First-principles data

Q: What does r²SCAN give for SiC [F-43m] (in compression along [100], other stresses relaxed)?
A: The deformation energy (12% compressive strain) is 145.5 meV/atom, the deformation energy (14% compressive strain) is 194.0 meV/atom, the deformation energy (16% compressive strain) is 248.5 meV/atom, the deformation energy (18% compressive strain) is 308.8 meV/atom, the deformation energy (20% compressive strain) is 375.1 meV/atom and the deformation energy (22% compressive strain) is 447.6 meV/atom.

Task: estimate the r²SCAN result for SnO2 [P42/mnm] (rutile-type structure, in tension along [100], other stresses relaxed) (remark: past the first instability in r2SCAN).
Answer: elastic strain energy per atom under a tensile strain of 25% 260.7 meV/atom, elastic strain energy per atom under a tensile strain of 27.5% 303.6 meV/atom, elastic strain energy per atom under a tensile strain of 30% 346.5 meV/atom, elastic strain energy per atom under a tensile strain of 32.5% 388.6 meV/atom and elastic strain energy per atom under a tensile strain of 35% 429.2 meV/atom

Task: estimate the r²SCAN result for ordered S-for-Ge substitution (1 per 16 Ge sites) in germanium [Fd-3m, cubic] (neutral Ge15S supercell, space group R3m, uniaxial tension along [111], all other stress components relaxed).
Answer: elastic strain energy per atom under a tensile strain of 15% 120.5 meV/atom, elastic strain energy per atom under a tensile strain of 17.5% 156.0 meV/atom, elastic strain energy per atom under a tensile strain of 20% 191.9 meV/atom and elastic strain energy per atom under a tensile strain of 22.5% 226.3 meV/atom

Task: estimate the r²SCAN result for magnesium fluoride [P4_2/mnm, tetragonal] (rutile type, tensile loading in the [110] direction, transverse and shear stresses relaxed).
Answer: elastic strain energy per atom under a tensile strain of 1% 0.7 meV/atom, elastic strain energy per atom under a tensile strain of 2.5% 4.1 meV/atom, elastic strain energy per atom under a tensile strain of 5% 15.3 meV/atom and elastic strain energy per atom under a tensile strain of 7.5% 32.2 meV/atom

Q: What does r²SCAN give for vanadium aluminum carbide [P6_3/mmc, hexagonal] (Mn+1AXn (MAX) phase, pulled along [0001], remaining stress components fully relaxed)?
A: The elastic strain energy per atom under a tensile strain of 15% is 202.2 meV/atom, the elastic strain energy per atom under a tensile strain of 17.5% is 261.1 meV/atom, the elastic strain energy per atom under a tensile strain of 20% is 322.0 meV/atom, the elastic strain energy per atom under a tensile strain of 22.5% is 382.8 meV/atom and the elastic strain energy per atom under a tensile strain of 25% is 441.8 meV/atom.

Q: What does r²SCAN give for vanadium [Im-3m, cubic] (under uniaxial tension along [100], all other stress components relaxed)?
A: The elastic strain energy per atom under a tensile strain of 1% is 0.7 meV/atom, the elastic strain energy per atom under a tensile strain of 2.5% is 4.2 meV/atom and the elastic strain energy per atom under a tensile strain of 5% is 16.1 meV/atom.

Task: estimate the r²SCAN result for ruthenium aluminide [Pm-3m, cubic] (under uniaxial tension along [210], all other stress components relaxed).
Answer: elastic strain energy per atom under a tensile strain of 15% 193.8 meV/atom

Task: estimate the r²SCAN result for copper dialuminide [I4/mcm, tetragonal] (C16 structure, uniaxial tension along [100], all other stress components relaxed).
Answer: elastic strain energy per atom under a tensile strain of 1% 0.8 meV/atom, elastic strain energy per atom under a tensile strain of 2.5% 4.7 meV/atom, elastic strain energy per atom under a tensile strain of 5% 17.1 meV/atom, elastic strain energy per atom under a tensile strain of 7.5% 37.1 meV/atom, elastic strain energy per atom under a tensile strain of 8.1% 43.1 meV/atom and elastic strain energy per atom under a tensile strain of 8.8% 49.3 meV/atom

Q: What does r²SCAN give for W [Pm-3n] (A15 structure, in tension along [110], other stresses relaxed)?
A: The elastic strain energy per atom under a tensile strain of 15% is 276.5 meV/atom.

Task: estimate the r²SCAN result for CuBe [Pm-3m, cubic] (shear plane (110), shear direction [1-11], remaining stresses zero).
Answer: energy increase ΔE relative to the unsheared crystal at 1.4% shear strain 0.3 meV/atom, energy increase ΔE relative to the unsheared crystal at 3.5% shear strain 1.8 meV/atom, energy increase ΔE relative to the unsheared crystal at 7% shear strain 6.8 meV/atom, energy increase ΔE relative to the unsheared crystal at 10.5% shear strain 13.9 meV/atom, energy increase ΔE relative to the unsheared crystal at 12.2% shear strain 17.9 meV/atom and energy increase ΔE relative to the unsheared crystal at 14% shear strain 22.0 meV/atom

Task: estimate the r²SCAN result for platinum dialuminide [Fm-3m, cubic] (fluorite lattice, stretched by the same strain in all directions in the (111) plane, thickness free to change).
Answer: strain energy at 0.8% biaxial strain 1.4 meV/atom, strain energy at 2% biaxial strain 8.6 meV/atom, strain energy at 4% biaxial strain 34.4 meV/atom and strain energy at 6% biaxial strain 76.8 meV/atom

Task: estimate the r²SCAN result for TaAl3 [I4/mmm] (D022 structure, in uniaxial strain normal to (001), lateral lattice held).
Answer: elastic strain energy per atom under a tensile strain of 1.2% 2.1 meV/atom, elastic strain energy per atom under a tensile strain of 3% 12.6 meV/atom, elastic strain energy per atom under a tensile strain of 6% 47.7 meV/atom, elastic strain energy per atom under a tensile strain of 9% 101.3 meV/atom, elastic strain energy per atom under a tensile strain of 12% 169.7 meV/atom and elastic strain energy per atom under a tensile strain of 15% 249.2 meV/atom